{"compound": "C dangling bond back-bonded to three Si atoms near the interface of SiO₂ on the polar (0001) and (000-1) faces of 4H-SiC", "system": "0.8 Å into the 4H-SiC from interface 2, the C face, (000-1), of 4H-SiC against SiO2, total charge 0, reaction: C• + NH3 → C-NH2 + H", "method": "HISS", "remark": "one path at one site in one model; not checked against measurements", "IS energy referenced to the separated reactants, neutral dangling bond and gas-phase NH₃ [eV]": 1.03, "energy of the transition state with respect to the neutral dangling bond plus free NH₃ [eV]": 3.10, "final-state energy, E_FS, with the bare neutral dangling bond and NH₃ in the gas phase as the energy zero [eV]": 2.10}
{"compound": "SiO2 on Si0.75Ge0.25(001) strained to Si", "system": "Si dangling bond (backed by two Si and one Ge, a model of the Pb1 centre) near the interface, 1.0 Å into the Si0.75Ge0.25 from interface 1, total charge 0, reaction: Si• + NH3 → Si-NH2 + H", "method": "HISS", "remark": "one path at one site in one model; the bonds that change differ from those named; the released atom ends up bonded, not free; not checked against measurements", "IS energy referenced to the separated reactants, neutral dangling bond and gas-phase NH₃ [eV]": 0.11, "energy of the transition state with respect to the neutral dangling bond plus free NH₃ [eV]": 2.00}